Calculated properties

powellite (calcium molybdate) by r²SCAN -> ΔE_f -2.79 eV atom⁻¹; vs measured: formation enthalpy = -372.3 kcal/mol, or -2.691 eV/atom (298 K)
D022 titanium trialuminide by r²SCAN -> mean atomic volume 15.6 Å³ per atom